Computed values

TiTa2Nb2N5 (space group No. 12), +1% biaxial strain in the (010) plane by DFT (PBEsol) => longest Ti bond length in the first coordination shell 2.250 Å, out-of-plane strain ε⊥ for the (010) orientation -0.410 %
TiWSi4 (space group Amm2), -2% uniaxial strain along [100] by DFT (PBEsol) => longest Ti bond length in the first coordination shell 2.701 Å, average transverse strain 0.821 %
Nb3TiO8 (space group Cmmm) by DFT (PBE) => longest Ti bond length in the first coordination shell 2.036 Å
TiMo (space group No. 65), at 12 GPa by DFT (PBE) => longest Ti bond length in the first coordination shell 3.113 Å, (V − V0)/V0 -5.882 %
WTiO4 (space group No. 65), at 5 GPa by DFT (PBEsol) => longest Ti bond length in the first coordination shell 1.974 Å, (V − V0)/V0 -1.854 %
Pb3HfTi2O9 (space group No. 65) by DFT (r2SCAN) => longest Ti bond length in the first coordination shell 2.013 Å
ordered Zr0.2Ti0.8N (space group No. 12), -2% uniaxial strain along [010] by DFT (PBEsol) => longest Ti bond length in the first coordination shell 2.211 Å, average transverse strain 0.501 %
ordered Zr0.5Ti0.5Si (space group No. 11), +0.5% biaxial strain in the (100) plane by DFT (PBE) => longest Ti bond length in the first coordination shell 2.864 Å, out-of-plane strain ε⊥ for the (100) orientation -0.261 %
ZrTi2PdSi4 (space group No. 6), -3% uniaxial strain along [010] by DFT (PBEsol) => longest Ti bond length in the first coordination shell 2.891 Å, average transverse strain 1.277 %
TiVSi2 (space group Cmmm), at 12 GPa by DFT (PBE) => longest Ti bond length in the first coordination shell 2.802 Å, (V − V0)/V0 -6.939 %
TiB (space group No. 62), +2% biaxial strain in the (100) plane by DFT (PBE) => longest Ti bond length in the first coordination shell 2.617 Å, out-of-plane strain ε⊥ for the (100) orientation -0.919 %
Ti3Cr3S (space group No. 8), +1.6% biaxial strain in the (010) plane by DFT (LDA) => longest Ti bond length in the first coordination shell 3.112 Å, out-of-plane strain ε⊥ for the (010) orientation -1.372 %